Computed values

We ran harmonic transition-state theory on optB88-vdW//rev-vdW-DF2 on Ti(CH$_3$CH(CH$_3$)O)4* -> Ti(CH$_3$CH(CH$_3$)O)3* + CH$_3$CH(CH$_3$)O* on Si-terminated C54-TiSi$_2$(111) with 13.2×10¹⁴ H cm⁻² preadsorbed (A = 1.82 nm²) (remark: the same calculation in rev-vdW-DF2 missed its lab check on clean surfaces' barriers; the layer has a lower arrangement that the search missed; the saddle has no imaginary mode on a rigid slab; the surface itself rearranges; the search may have missed a lower arrangement of the layer; may include a further rebuilding of the surface; any barrier to entering the layer is left out; may be too fast, as any rise to the separated fragments isn't counted) and found that its log₁₀ of the reaction probability per gas-surface collision at 300 °C, without blocking by the layer is -1.5.